Computed values

| formula | case | functional | remark | result |
|---|---|---|---|---|
| a-SiO$_{2}$ (4.1 OH/nm²) | tricarbonyl(1,3-cyclohexadiene)ruthenium adsorbed on a full inhibitor layer of trimethoxy(propyl)silane (bound by Si(nPr)(OMe)3 + H* → SiC5H13O2* + CH4O; 2.8 per nm²), less one molecule per cell,, 1.45 nm² cell | transition-state theory on rev-vdW-DF2//r²SCAN+rVV10 | not checked against measurements; one patch of a glass that a learned potential made; the slab has a lower form; with estimated vibrations | Arrhenius activation energy of molecular desorption (250 °C) 0.55 eV; log10 of the rate constant of molecular desorption in s⁻¹ (150 °C) 11.5; log10 of the rate constant of molecular desorption in s⁻¹ (250 °C) 12.8 |
| amorphous InGaZnO_x (In/Ga/Zn molar ratio 2/1/2) | In atom (bonded to 5 O; 3.25 Å from the defect) at an O vacancy (charge 0; the missing O was bonded to 3 In; nearest metals In at 1.8 Å, In at 1.9 Å, In at 2.5 Å, In at 3.2 Å and Zn at 3.5 Å) | r2SCAN meta-GGA | such values missed their lab check, which had only other elements; a learned potential made the glass | quadrupole coupling C_Q of ¹¹⁵In 178 MHz; field-gradient asymmetry η 0.40 |